First-principles data

Al4B3P3As4 [R3m] was studied in r2SCAN, where its electron effective mass equals 0.21 electron masses.

CrO₄Sc [#141] (moments aligned ferromagnetically) was studied in OFR2, where its calculated band gap equals 0.0 eV.

LaNaO₆Zr₂ [#146] (uniaxial strain ε = -2.25% along [11̄00]) was studied in r2SCAN, where its volume equals 13 Å³ per atom.

Cl₆MoTl [#225] was studied in r2SCAN, where its density equals 2.571 g/cm³, its mean distance to the nearest neighbour equals 2.437 Å, its lattice constant a equals 10.98 Å and its mean distance from the Cl site to its first shell of neighbours equals 2.334 Å.

Al₂O₆PbZr [#155] was studied in QSGW, where its calculated smallest direct gap equals 5.158 eV.

Hf₈PdRu₃ [#123] was studied in PBEsol (remark: without LO-TO splitting), where its highest zone-center phonon equals 180 cm⁻¹.

AlGaS₂Se [#36] was studied in r2SCAN+D3(BJ), where its hole mass (harmonic mean over directions) equals 0.827 m_e.

C₂N₅Ti₇ [#12] was studied in r2SCAN, where its shortest distance from N to its first shell of neighbours equals 2.111 Å and its longest distance from N to its first shell of neighbours equals 2.159 Å.

Within r2SCAN+rVV10, molybdite (molybdic oxide) (+1.6% (100) biaxial strain) is found to have an energy relative to the unstrained cell of 4.232 meV/atom and a mean in-plane stress, positive in tension of 3.479 GPa.

Within GFN1-xTB (tight binding), Mo₂NbS₈Zr [#187] (remark: doubtful: it relaxed to a cell whose proportions differ from the given one's by over 8%) is found to have a volume of 18 Å³ per atom.

Within r2SCAN, C₅Si₄Ti [#160] (uniaxial strain ε = -1% along [11̄00]) is found to have a lattice constant c of 38.63 Å, a density of 3.384 g/cm³, a mean distance to the nearest neighbour of 1.892 Å, a shortest distance from Si to its first shell of neighbours of 1.859 Å, a longest distance from Si to its first shell of neighbours of 1.915 Å and a mean transverse strain of 0.179 %.

Mg6Si2NF [Fm-3m] (-0.8% biaxial strain in the (111) plane) was studied in PBEsol, where its energy relative to the unstrained cell equals 0.948 meV/atom and its mean in-plane stress, positive in tension equals -1.238 GPa.